B3LYP-D4/C-PCM with 12 explicit outer waters predicts that the water-solvated [Mo(H3SiO4)(OH)3(H2O)] complex (trigonal bipyramidal, triplet, ligand bound by 1 O, protonated at O ×3; ligand, in any protonation state: silicate) has a mean bond length from Mo to the ligand's O of 2.024 Å, a mean bond length from Mo to hydroxide of 1.920 Å, a mean bond length from Mo to water of 2.170 Å, a number of hydrogen bonds donated to the outer waters of 7 and a number of hydrogen bonds accepted from the outer waters of 6.